First-principles data

Q: What does PBE give for trigonal CoMgO₂ (space group P3m1, No. 156) (remark: not the ground state)?
A: The crystal density is 3.975 g cm⁻³, the average nearest-neighbour interatomic distance is 1.981 angstrom, the a-axis length is 3.275 angstrom, the lattice constant c is 5.182 angstrom and the average Co-site bond length (4 nearest neighbors) is 1.992 angstrom.

Task: estimate the PET-OMat-S (machine-learned potential) result for RePd9 (space group P-6m2).
Answer: mean atomic volume 15 Å³ per atom